Formula & Case & Theory & Remark & Electron affinity [eV] \\
\hline
GeSb2STe3 & sheet & LDA & doubtful & 5.0 \\
SnPtS4 & free-standing 2D crystal & GGA-PBE & - & 5.0 \\
P2O3 & free-standing 2D crystal & r²SCAN & - & 2.2 \\
HfTiSe6 & free-standing 2D crystal & HSE06 & doubtful & 5.3 \\
MnBi2Se4 & free-standing 2D crystal & LDA & - & 4.8 \\
CdZnF4 & sheet & PBEsol+D3(BJ) & - & 4.6 \\
InGaS2 & free-standing 2D crystal & HSE06@PBE & doubtful & 4.1 \\
Sb2SeTe2 & free-standing 2D crystal, +1.5% uniaxial strain along the shortest lattice vector & GGA-PBEsol & doubtful & 4.2 \\